First-principles data

Formula & Space group & Case & Method & Remark & Log10 of the permeability in atoms/(m s) (100 °C) & Log10 of the permeability in atoms/(m s) (400 °C) & Log10 of the permeability in atoms/(m s) (800 °C) \\
\hline
Cu & Fm-3m & O migration by the interstitial mechanism, under 1 bar each of H2O and H2, as if the solution stayed dilute and no compound formed & RPBE + harmonic transition-state theory on rescaled r²SCAN geometries and vibrations & the same calculation in r2SCAN missed its lab check on diffusivities & -21.3 & -2.7 & 6.2 \\